DFT results

| compound | space group | case | theory | result |
|---|---|---|---|---|
| Heusler TiFe2Sn | - | - | PBEsol+DMFT | highest long-lived on-site d-electron moment in the paramagnetic (PM) phase 0.140 μ_B; highest instantaneous on-site magnetic moment of the d electrons 1.677 μ_B; m*/m_band 1.498 |
| ecandrewsite (zinc metatitanate) | - | +2.4% biaxial strain in the (0001) plane | PBEsol+DMFT | highest long-lived on-site d-electron moment in the paramagnetic (PM) phase 0.018 μ_B; highest instantaneous on-site magnetic moment of the d electrons 1.165 μ_B |
| cubic Mn3Cu | Pm-3m | on the lattice of Mn3Pt | PBEsol+DMFT | highest long-lived on-site d-electron moment in the paramagnetic (PM) phase 2.388 μ_B; highest instantaneous on-site magnetic moment of the d electrons 2.950 μ_B |
| hexagonal CoPd5 | P-62m | +2.25% biaxial strain in the (10-10) plane | PBEsol+DMFT | highest long-lived on-site d-electron moment in the paramagnetic (PM) phase 1.951 μ_B; highest instantaneous on-site magnetic moment of the d electrons 2.067 μ_B; m*/m_band 2.264 |
| tetragonal Ti2NbZn | I4/mmm | - | PBEsol+DMFT | highest long-lived on-site d-electron moment in the paramagnetic (PM) phase 0.197 μ_B; highest instantaneous on-site magnetic moment of the d electrons 1.773 μ_B; m*/m_band 1.208 |
| cubic TaCo2Ga | Fm-3m | -3.6% biaxial strain in the (001) plane | PBEsol+DMFT | highest long-lived on-site d-electron moment in the paramagnetic (PM) phase 0.430 μ_B; highest instantaneous on-site magnetic moment of the d electrons 1.443 μ_B; m*/m_band 1.729 |
| orthorhombic Mn2RhB2 | Cmmm | +3% shear strain between [010] and [001] | PBEsol+DMFT | highest long-lived on-site d-electron moment in the paramagnetic (PM) phase 2.371 μ_B; highest instantaneous on-site magnetic moment of the d electrons 2.886 μ_B |
| D019 WCo3 | - | -1.5% biaxial strain in the (10-10) plane | PBEsol+DMFT | highest long-lived on-site d-electron moment in the paramagnetic (PM) phase 0.221 μ_B; highest instantaneous on-site magnetic moment of the d electrons 1.455 μ_B; m*/m_band 1.493 |
| tetragonal Ti4MoPt | P4/mmm | - | PBEsol+DMFT | highest long-lived on-site d-electron moment in the paramagnetic (PM) phase 0.186 μ_B; highest instantaneous on-site magnetic moment of the d electrons 1.765 μ_B; m*/m_band 1.179 |
| 1T-Li2NiO2 | - | - | PBEsol+DMFT | highest long-lived on-site d-electron moment in the paramagnetic (PM) phase 1.889 μ_B; highest instantaneous on-site magnetic moment of the d electrons 1.917 μ_B |
| TiIrGe | P63/mmc | - | PBEsol+DMFT | highest long-lived on-site d-electron moment in the paramagnetic (PM) phase 0.159 μ_B; highest instantaneous on-site magnetic moment of the d electrons 1.584 μ_B; m*/m_band 1.145 |
| tetragonal Zr2RuIn | P4/mmm | - | PBEsol+DMFT | highest long-lived on-site d-electron moment in the paramagnetic (PM) phase 0.071 μ_B; highest instantaneous on-site magnetic moment of the d electrons 1.490 μ_B; m*/m_band 1.026 |
| BaRuGa3 | I4mm | - | PBEsol+DMFT | highest long-lived on-site d-electron moment in the paramagnetic (PM) phase 0.099 μ_B; highest instantaneous on-site magnetic moment of the d electrons 1.442 μ_B; m*/m_band 1.051 |
| cubic Au2TiAl | Fm-3m | - | PBEsol+DMFT | highest long-lived on-site d-electron moment in the paramagnetic (PM) phase 0.222 μ_B; highest instantaneous on-site magnetic moment of the d electrons 1.645 μ_B; m*/m_band 1.213 |
| cubic TiAg2Al | Fm-3m | - | PBEsol+DMFT | highest long-lived on-site d-electron moment in the paramagnetic (PM) phase 0.299 μ_B; highest instantaneous on-site magnetic moment of the d electrons 1.717 μ_B; m*/m_band 1.269 |
| tetragonal NiPt5Fe2 | I4/mmm | -2.4% biaxial strain in the (001) plane | PBEsol+DMFT | highest long-lived on-site d-electron moment in the paramagnetic (PM) phase 2.818 μ_B; highest instantaneous on-site magnetic moment of the d electrons 2.977 μ_B |
| cubic molybdenum diarsenide | Pa-3 | - | PBEsol+DMFT | highest long-lived on-site d-electron moment in the paramagnetic (PM) phase 2.035 μ_B; highest instantaneous on-site magnetic moment of the d electrons 2.584 μ_B |
| ZrNiSn | P63mc | - | PBEsol+DMFT | highest long-lived on-site d-electron moment in the paramagnetic (PM) phase 0.027 μ_B; highest instantaneous on-site magnetic moment of the d electrons 1.004 μ_B; m*/m_band 1.137 |
| tetragonal Zr2Ti2GeSi | P4mm | - | PBEsol+DMFT | highest long-lived on-site d-electron moment in the paramagnetic (PM) phase 0.308 μ_B; highest instantaneous on-site magnetic moment of the d electrons 1.658 μ_B; m*/m_band 1.252 |
| CuSiSO2 | Pmc21 | at 4 GPa | PBEsol+DMFT | highest long-lived on-site d-electron moment in the paramagnetic (PM) phase 0.048 μ_B; highest instantaneous on-site magnetic moment of the d electrons 0.407 μ_B; m*/m_band 1.027 |
| orthorhombic TaMoSi | Ima2 | - | PBEsol+DMFT | highest long-lived on-site d-electron moment in the paramagnetic (PM) phase 0.142 μ_B; highest instantaneous on-site magnetic moment of the d electrons 1.749 μ_B; m*/m_band 1.068 |
| cubic TiPdZn2 | F-43m | - | PBEsol+DMFT | highest long-lived on-site d-electron moment in the paramagnetic (PM) phase 0.208 μ_B; highest instantaneous on-site magnetic moment of the d electrons 1.756 μ_B; m*/m_band 1.201 |
| tetragonal FeIrNi | I4mm | - | PBEsol+DMFT | highest long-lived on-site d-electron moment in the paramagnetic (PM) phase 1.590 μ_B; highest instantaneous on-site magnetic moment of the d electrons 2.302 μ_B; m*/m_band 2.621 |
| rhombohedral LiNbSe3 | R3c | - | PBEsol+DMFT | highest long-lived on-site d-electron moment in the paramagnetic (PM) phase 0.027 μ_B; highest instantaneous on-site magnetic moment of the d electrons 1.680 μ_B |